Simulation summary

r2SCAN+rVV10//rev-vdW-DF2 gives the reaction IrCp(CO)* → Ir(CO)* + (Cp)* on Ir(211) (remark: the same calculation in rev-vdW-DF2 missed its lab check; no saddle, as the path falls straight to the products) an E_a along the proposed path (from the adsorbed reactant) of 0.38 eV. RPBE//rev-vdW-DF2 gives dissociation of adsorbed Mo(cyclo[CCHCHCHCH])(CO)2(NO) into Mo(CO)2(NO)* and cyclo[CCHCHCHCH]* on Mo(111) (remark: the barrier may be far too high, as the path may not begin at the reactant's lowest pose; no saddle was found on the path) an E_a along the proposed path (from the adsorbed reactant) of 0.39 eV. r2SCAN+rVV10//rev-vdW-DF2 gives the reaction SiH2* → SiH* + H* on Si-terminated hexagonal MoSi2(10-11) (remark: the same calculation in rev-vdW-DF2 missed its lab check; no saddle was found on the path) an E_a along the proposed path (from the adsorbed reactant) of 0.01 eV. rev-vdW-DF2 predicts that the reaction Al(C2H5)2(Cp)* → Al(C2H5)2* + (Cp)* on Al/Ni-terminated NiAl(110) (remark: this method missed its lab check; no saddle was found on the path) has an E_a along the proposed path (from the adsorbed reactant) of 0.12 eV and a maximum energy along the proposed reaction path, relative to the gas-phase reactant of -1.24 eV. r2SCAN+rVV10//rev-vdW-DF2 gives the reaction SiHF2* → SiHF* + F* on Si-terminated tetragonal WSi2(112) (remark: the same calculation in rev-vdW-DF2 missed its lab check; the surface itself rearranges; no saddle, as the path falls straight to the products) an E_a along the proposed path (from the adsorbed reactant) of 0.21 eV.